With DD-r2SCANH with spin-orbit coupling, we obtain for cesium tetraiodogallate (CsGaI4) in I-4 an excess of the least direct gap over the band gap by DD-r2SCANH of 0.43 eV.
With DD-r2SCANH, we obtain for ilmenite magnesium titanium trioxide an excess of the least direct gap over the band gap by DD-r2SCANH of 0.02 eV.
With DD-r2SCANH with spin-orbit coupling, we obtain for Cs2PoBr6 in P-3m1 an excess of the least direct gap over the band gap by DD-r2SCANH of 0.30 eV.
Calculations on Sr2H2IBr in P4mm with DD-r2SCANH with spin-orbit coupling yield an excess of the least direct gap over the band gap by DD-r2SCANH of 0.02 eV.
Calculations on rubidium dihydrogen phosphite (RbH2PO3) in P1 with DD-r2SCANH with spin-orbit coupling yield an excess of the least direct gap over the band gap by DD-r2SCANH of 0.05 eV.
With DD-r2SCANH, we obtain for Li3PS4 in Pmn21 an excess of the least direct gap over the band gap by DD-r2SCANH of 0.00 eV.
With DD-r2SCANH, we obtain for Si15N19 in C2/m an excess of the least direct gap over the band gap by DD-r2SCANH of 0.91 eV.
With DD-r2SCANH with spin-orbit coupling, we obtain for ZnGeSbP in Cc an excess of the least direct gap over the band gap by DD-r2SCANH of 0.15 eV.
With DD-r2SCANH with spin-orbit coupling, we obtain for CsLuZnSe3 in Cmcm an excess of the least direct gap over the band gap by DD-r2SCANH of 0.03 eV.
With DD-r2SCANH with spin-orbit coupling, we obtain for Sr7W4O19 in C2 an excess of the least direct gap over the band gap by DD-r2SCANH of 0.00 eV.
With DD-r2SCANH with spin-orbit coupling, we obtain for double perovskite Cs2AgAsCl6 an excess of the least direct gap over the band gap by DD-r2SCANH of 1.15 eV.
With DD-r2SCANH with spin-orbit coupling, we obtain for TlLaCd3Se5 in R3m an excess of the least direct gap over the band gap by DD-r2SCANH of 0.06 eV.